Simulation summary

r²SCAN gives tetragonal ordered GaTe0.5S0.5 (P4/mmm, #123) a DOS near EF (about ±0.2 eV) of 0.323 states/eV per atom and an average Fermi velocity of 9.091 10⁵ m/s.

PBEsol+DMFT gives orthorhombic LiMnSbO (Pmma, #51) (lattice parameters set to LiMnAsO values) a maximum long-time d-shell magnetic moment in the paramagnetic phase of 3.457 μ_B and a maximum instantaneous local moment of a d shell of 3.655 μ_B.